{"compound": "AgBSe2", "space_group": "I-42d", "method": "optB88-vdW", "remark": "doubtful: it includes the strain energy of another functional's geometry", "heat of formation [eV/atom]": -0.05}